First-principles data

AlPSe3 (space group R3), two-dimensional crystal, 1 layer by rVV10 => theoretical band gap Eg 0.55 eV
Mg2Cd4Se5Te (space group Cm) by DFT (PBEsol) => theoretical band gap Eg 0.80 eV
Rb2CdZn2O4 (space group C2/m) by HSE06 hybrid DFT => theoretical band gap Eg 2.51 eV
Zr3NbGa2C2 (space group P3m1) by HSE06 hybrid DFT => theoretical band gap Eg 0.00 eV